Crystal, System, Functional, Remark, Mean energy of the second-lowest Nb d level in the conduction band (above the valence band edge) [eV], Bottom of the second-lowest Nb d level in the conduction band (above the valence band edge) [eV], Top of the second-lowest Nb d level in the conduction band (above the valence band edge) [eV], Filling of the second-lowest Nb d level in the conduction band [%], Share on Nb of the second-lowest Nb d level in the conduction band [%]
Ia-3 phase of In₂O₃ with niobium incorporated at 1.56% of its indium sites (4.8×10²⁰ dopants per cm³), "ordered neutral dopants, site CN = 6 (O neighbors), undoped-host lattice (r2SCAN), site sym. 2, w/o SOC", LAK on r2SCAN geometries, not checked against measurements, 4.31, 4.11, 4.42, 0.0, 50